Computed values

formula	space group	method	result
Mg3ZnSe4	Cm	HSE	mean interatomic distance between magnesium and its 4 nearest neighbouring atoms 2.569 Å
KMgAuSe2	P2/c	r²SCAN	mean interatomic distance between magnesium and its 4 nearest neighbouring atoms 2.636 Å
MgZnS2	Cm	r²SCAN	mean interatomic distance between magnesium and its 4 nearest neighbouring atoms 2.439 Å
Mg3HgRhNi	C2	GGA-PBEsol	mean interatomic distance between magnesium and its 4 nearest neighbouring atoms 2.647 Å; mean interatomic distance between mercury and its 4 nearest neighbouring atoms 2.672 Å
Cs2Y2MgZnSe6	Amm2	r²SCAN	mean interatomic distance between magnesium and its 4 nearest neighbouring atoms 2.551 Å